First-principles data

Within PBEsol, an AuCu4(010) slab in Immm (slab thickness = 7.1 Å) is found to have a surface energy of 1.65 J m-2. Experiment gives Cu0.8Au0.2 (alloy) a mean surface energy of 1.16 J/m² (1123 K). Within HSE06, a KTaN2(110) slab in I-42d (slab thickness = 8.2 Å) is found to have a surface energy of 1.77 J m-2. Within PBEsol, a BaAuGa2(11-20) slab in R-3m (slab thickness = 4.4 Å) is found to have a surface energy of 0.81 J m-2. Within PBEsol, the (001) surface of BaNiSb in P213 (10.2 Å film) is found to have a surface energy of 0.70 J m-2. Within PBEsol, the (010) surface of Ca2CdSb2 in Pnma (4.6 Å film) is found to have a surface energy of 0.74 J m-2. The (0001) surface of MnFe4 in R-3m (8.0 Å film) was studied in MEAM (force field), where its surface energy equals 2.44 J m-2. Within PBEsol, a Sc4FeZn3(110) slab in P4/mmm (slab thickness = 9.1 Å) is found to have a surface energy of 1.54 J m-2. Within PBEsol, the (110) surface of W3GeSi5 in I4mm (4.6 Å film) is found to have a surface energy of 2.36 J m-2. Within r2SCAN+rVV10, a Rb2NaCrF6(110) slab in Fm-3m (slab thickness = 8.9 Å) is found to have a surface energy of 0.65 J m-2. Within HSE06, an Al4PAsSb2(11-20) slab in P3m1 (slab thickness = 10.3 Å) is found to have a surface energy of 0.53 J m-2. an InAl4N5(100) slab in I-4 (slab thickness = 14.2 Å) was studied in PET-OMat-S (machine-learned potential), where its surface energy equals 3.22 J m-2. a FeIr2(11-20) slab in P-3m1 (slab thickness = 4.0 Å) was studied in HSE06 (remark: doubtful: it includes the strain energy of another functional's geometry), where its surface energy equals 2.76 J m-2. a Np2NSb(11-20) slab in R-3m (slab thickness = 8.3 Å) was studied in PBEsol, where its surface energy equals 1.25 J m-2. Within HSE03, the (010) surface of Ga4BNP4 in Cm (7.2 Å film) (remark: doubtful: it includes the strain energy of another functional's geometry) is found to have a surface energy of 0.65 J m-2. Within r²SCAN, the (110) surface of Sc3PdNi2 in P4/mmm (9.0 Å film) is found to have a surface energy of 1.36 J m-2. The (001) surface of BaZnCl4 in Pbcn (10.2 Å film) was studied in r2SCAN+D4, where its surface energy equals 0.28 J m-2. a GdAuSn(10-10) slab in P63mc (slab thickness = 12.1 Å) was studied in r²SCAN, where its surface energy equals 1.33 J m-2. Within r2SCAN+SOC, a Mg2Ru2P(100) slab in P4/mbm (slab thickness = 9.0 Å) is found to have a surface energy of 1.93 J m-2. Within HISS+SOC, a Li4CuNBr2(100) slab in Immm (slab thickness = 9.1 Å) (remark: doubtful: it includes the strain energy of another functional's geometry) is found to have a surface energy of 0.78 J m-2. The (110) surface of VPd2Zn in P4/mmm (3.9 Å film) was studied in SevenNet-l3i5 (machine-learned potential), where its surface energy equals 1.33 J m-2. The (110) surface of Mg4CuO5 in I4/mmm (4.2 Å film) was studied in PBEsol (remark: doubtful), where its surface energy equals 0.89 J m-2. Within r2SCAN+D3(BJ), a SrMgGa4(11-20) slab in P-6m2 (slab thickness = 4.4 Å) is found to have a surface energy of 0.90 J m-2. a Zr2Ni4GaSb(10-10) slab in P-3m1 (slab thickness = 7.1 Å) was studied in HSE03+SOC (remark: doubtful: it includes the strain energy of another functional's geometry), where its surface energy equals 2.20 J m-2. a Ru3CoNi2(010) slab in Cm (slab thickness = 3.9 Å) was studied in BEEF-vdW (remark: doubtful: it includes the strain energy of another functional's geometry), where its surface energy equals 2.59 J m-2. a CoNiCu(110) slab in P4mm (slab thickness = 6.9 Å) was studied in EAM (force field), where its surface energy equals 1.82 J m-2. Within PBEsol, a CrMn2Co(110) slab in P4/mmm (slab thickness = 4.0 Å) (remark: doubtful) is found to have a surface energy of 2.76 J m-2. Within PBEsol, an ytterbium nickel borocarbide(100) slab in I4/mmm (slab thickness = 6.9 Å) is found to have a surface energy of 2.34 J m-2. Within HISS, the (11-20) surface of EuAuAs in P63/mmc (6.6 Å film) (remark: doubtful: it includes the strain energy of another functional's geometry) is found to have a surface energy of 0.95 J m-2. The (110) surface of Ti5CrRh4 in P4/mmm (8.4 Å film) was studied in PBEsol, where its surface energy equals 2.27 J m-2. a BaCaZnAs2(110) slab in Cmc21 (slab thickness = 4.2 Å) was studied in PET-OMat-S (machine-learned potential), where its surface energy equals 0.56 J m-2. Within PBEsol, a SrAg3Ga2(110) slab in C2/m (slab thickness = 12.4 Å) is found to have a surface energy of 0.96 J m-2. a Hg3STe2(100) slab in Cmc21 (slab thickness = 20.0 Å) was studied in r²SCAN, where its surface energy equals 0.12 J m-2.